Calculated properties

m-ZrO₂, N_O, charge 0, spin 1/2, on the O site with 3 Zr at a mean 2.09 Å, about C1 symmetry, nucleus: Zr with 6 O at 2.07 to 2.28 Å and 1 N at 2.12 Å, 2.12 Å from the atom with the most spin by r²SCAN on HSE06 geometries (remark: this charge is never the stable one; the isotropic part is numerically unsure by about 3 MHz; the isotropic part lacks core polarization; in a test radical the isotropic part was over 25% off the all-electron value) → a_iso(⁹¹Zr) 14.0 MHz
HfZrO₄ [Pc], (Vac_Zr + Vac_O) complex, polar orthorhombic phase, Hf and Zr in alternate (001) planes, charge -1, spin 1/2, on the O site with 1 Hf and 2 Zr at a mean 2.11 Å, about C1 symmetry, nucleus: Zr with 7 O at 2.07 to 2.27 Å, 3.79 Å from the atom with the most spin by PBEsol on HSE06 geometries (remark: this charge is never the stable one; the isotropic part is numerically unsure by about 3 MHz; the isotropic part lacks core polarization) → a_iso(⁹¹Zr) 5.08 MHz